Computed values

At the RPA, on RPBE's structures level, the (0001) facet of Li2Pd2Be (R-3m, #166) shows an E_ads(H) from the RPA of -0.35 eV, an adsorption energy of CO in the random phase approximation of -0.64 eV and a RPA adsorption energy of H relative to that of CO of 0.29 eV.

At the DFT-r2SCAN level, Ag9Au17Bi (Imm2, #44) shows a ΔH_f of -0.04 eV atom⁻¹.

At the the study of adsorption in HSE06+D4 (starting from r2SCAN's structures) level, the (1-10) facet of MnGaO3 (P-1, #2) shows a HSE06-D4 adsorption energy of OH of 0.97 eV.

At the DFT-r2SCAN level, Al5Si18C20PN4 (Pm, #6) shows a ΔH_f of -0.48 eV atom⁻¹.